Computed values

formula & symmetry & theory & result \\
\hline
GeIn2MgO8Sb2 & Cm, #8 & GAM & hole effective mass m_h* harmonically averaged over directions 2.642 m0 \\
strontium scandium hafnium oxide (Sr3Sc2HfO9) & P-3m1, #164 & DFT-PBEsol & enthalpy of formation -3.07 eV atom⁻¹ \\